First-principles data

MnCu2Zn6 in C2/m, no. 12 by PET-OMat-S (machine-learned potential) (remark: not the ground state; without LO-TO splitting) => ω_max(Γ) 215 1/cm
Cd2HgTe3 in Imm2, no. 44, (010) face, slab thickness = 13.8 Å by HSE12 => EA 3.89 eV
ordered Hf0.6Ti0.4S2, isolated sheet by r2SCAN => VBM depth below vacuum 6.49 eV
Ni3Ga7 in Im-3m, neutral Ni vacancy, 40-atom cell, Ga-rich by PET-OMat-S (machine-learned potential) => ΔE_f 0.38 eV
Sr2SO5 in C2, no. 5 by SevenNet-0 (machine-learned potential) => enthalpy of formation -1.66 eV/atom
VSnS3Te in P3m1, neutral S vacancy (site 1 of 3), 24-atom cell by PBEsol+DMFT (remark: doubtful: the cell, or its vacuum, may be too small for this result) => maximum dynamically screened moment of a d shell in the paramagnetic state 1.673 Bohr magnetons, maximum short-time (τ = 0) d-shell moment 2.262 Bohr magnetons
CaZn2Al2 in P4/nmm, no. 129, (110) face, slab thickness = 6.2 Å by OFR2 => work function 3.71 eV
MgHf5Ir6 in Immm, no. 71 by PET-OMat-S (machine-learned potential) => enthalpy of formation -0.90 eV/atom
ZrTe3 in P21/m, Se substituting for Te (site 3 of 3), 1 in 24 by rMS-RPBEl (remark: doubtful: it includes the strain energy of another functional's geometry) => substitution energy E_sub -0.06 eV
AgCuHgSiS4 in I-4, no. 82, (100) face, slab thickness = 11.0 Å by HSE06 (remark: doubtful) => work function 5.81 eV
LiVSe2 in R3m, no. 160, Mg_V center, 1 of 7 replaced by HSE06 (remark: doubtful: it includes the strain energy of another functional's geometry) => substitution energy E_sub -3.87 eV
Nb8W2Mo in C2/m, (100) surface, 11.5 Å film by PBEsol => average distance from each atom to its closest neighbor 2.670 Å, geometric slab thickness excluding atomic radii 10.48 Å, smallest interatomic separation 2.544 Å
LaPdCuSn2 in P21/m, no. 11 by PET-OMat-S (machine-learned potential) => average volume per atom 22.6 A^3/atom
V3Mo2Ru in P4/mmm, no. 123, Ni_Ru center, 1 of 4 replaced by optB88-vdW => mean density of states in a window of roughly ±0.4 eV centred on E_F 0.830 states/eV per atom
Pb3CdSeTe3 in Amm2, no. 38, (010) face, slab thickness = 22.0 Å by r2SCAN => VBM depth below vacuum 4.72 eV
Ag6Cu in R-3, no. 148 by MGGAC => calculated E_g 0.00 eV
Co2Pd2PtMn4 in C2/m, no. 12 by r2SCAN (remark: doubtful: it includes the strain energy of another functional's geometry) => enthalpy of formation -0.17 eV/atom
ordered In0.5Al0.5I2 in P21/m, no. 11 by AK13 => calculated widest gap in the density of states around E_F 3.824 eV, calculated ε(lowest unoccupied) − ε(highest occupied) 3.824 eV
Y2ScZr3N6 in C2/m, no. 12 by PBEsol => Debye temperature (elastic) 706.7 K
Sc2ZrN3, thin (001)-oriented layer, film thickness ~10 Å, {110}-oriented with respect to the parent cubic axes, Al in place of the outermost Sc by PBEsol => average distance from each atom to its closest neighbor 2.081 Å, thickness t measured between outermost atomic centres 7.636 Å, distance from a substituted site to the nearest host atom in the film 1.983 Å
Ti2CAs in R-3m, no. 166, Nb_Ti center, 1 of 14 replaced by HSE06 => mean density of states in a window of roughly ±0.4 eV centred on E_F 0.411 states/eV per atom
Pd2AgSn in P4/mmm, no. 123, neutral Ag_i center, 32-atom supercell, referenced to the pure elements by PET-MAD-S 1.6 (machine-learned potential) (remark: doubtful: a label or description may not fit the structure that was computed) => ΔE_f 3.06 eV
Ge2TeSeS5 in Cm, no. 8 by rev-vdW-DF2 => energy of mixing ΔE_mix (reference states: Ge2TeSe6 and Ge2TeS6, both in space group C2/m) 10.79 meV per atom
Hg2Zn3Te5 in R3m, (11-20) surface, 8.8 Å film by LDA => calculated smallest valence-to-conduction band gap at the same k-point 1.343 eV